Simulation summary

2H-AlN, nearest-neighbor Li_Al–S_N pair, charge 0, spin 1/2, about Cs symmetry, nucleus: Al with 4 N at 1.89 to 1.90 Å, 1.89 Å from the atom with the most spin; hybrid DFT (HSE06); ²⁷Al nuclear quadrupole coupling constant (NQCC) 3.69 MHz; nuclear quadrupole coupling asymmetry η 0.18; local spin population from Voronoi analysis -0.004 electrons; integrated s spin density inside the atomic PAW sphere -0.003 electrons; Np↑ − Np↓ in the atom's PAW sphere -0.006 electrons; d-orbital spin population in the atom's PAW sphere 0.003 electrons